Simulation summary

When the band of the Si-O stretch of OH bonded to Si (mixed with the bend of OH bonded to Si; motion of the slab's own bonds; the lower in wavenumber of 2 such; one mode per cell) at the reacting site after the step O-H* + MoOCl4 → O-MoOCl3* + HCl on SiO$_2$(101) (α-cristobalite, 4.9 single silanols/nm²) (1.6 nm² supercell) is calculated with r2SCAN+rVV10 (remark: the product may have lower forms), the mean bond length ⟨r⟩ of the stretching bonds is 1.633 angstrom and the bond-parallel Cartesian force constant k$_∥$ between the two bonded atoms is 25.4 eV/Å².

We ran r2SCAN+rVV10 on the band of the symmetric N-C stretch of CH3 bonded to N (mixed with the rock of CH3 bonded to N; 3 modes per cell) at the reacting site after the step N-H* + Hf(NMe2)4 → N-Hf(NMe2)3* + HNMe2 on NH$_2$/H-terminated AlN(10-10) (one NH$_2$ on each surface Al, one H on each surface N) (0.9 nm² supercell) (remark: the product may have lower forms) and found that its mean bond length ⟨r⟩ of the stretching bonds is 1.448 angstrom.

We ran r2SCAN+rVV10 on the band of the O-H stretch of hydrogen-bonded OH bonded to two Sr and Ti (4 modes per cell) on hydroxylated tetragonal SrTiO3(001), SrO-ended, with 3.3 OH that bridge two Sr and 3.3 lattice OH per nm² (1.2 nm² supercell) (remark: the real surface's full reconstruction is left out) and found that its mean bond length ⟨r⟩ of the stretching bonds is 1.012 angstrom, its bond-parallel Cartesian force constant k$_∥$ between the two bonded atoms is 28.3 eV/Å² and its hydrogen-to-oxygen distance in the hydrogen bond is 1.55 angstrom.

When the band of the Ge-H stretch of GeH bonded to three Ge (one mode per cell) at the reacting site before the step Ge-H* + SiMe3(NMe2) → Ge-NMe2* + SiHMe3 on H-passivated Ge(100)-2×1 surface made up of H–Ge–Ge–H dimers (1.3 nm² supercell) is calculated with rev-vdW-DF2, the mean bond length ⟨r⟩ of the stretching bonds is 1.557 angstrom.